Simulation summary

m-HfO2(001) between two TaN(001) contacts, interstitial H (1.8 Å into the monoclinic HfO2(001) from the electrode's outer plane; nearest its centre are H at 0.0 Å, Ta at 1.9 Å and Hf at 2.0 Å) in a stack
functional: PBEsol on r2SCAN geometries
remark: atoms' shifts narrowly missed their lab check; one small model of the interface; the stack has a lower, rebuilt form
defect-induced Ta 4f BE shift in the initial-state approximation (one atom, 1.9 Å from the defect center): -0.09 eV
defect-induced Hf 4f BE shift in the initial-state approximation (one atom, 2.0 Å from the defect center): 0.05 eV
defect-induced Hf 4f BE shift in the initial-state approximation (one atom, 2.3 Å from the defect center): 0.33 eV
defect-induced O 1s BE shift in the initial-state approximation (one atom, 2.3 Å from the defect center): 0.05 eV
defect-induced N 1s BE shift in the initial-state approximation (one atom, 2.6 Å from the defect center): 0.05 eV
defect-induced N 1s BE shift in the initial-state approximation (one atom, 2.7 Å from the defect center): -0.71 eV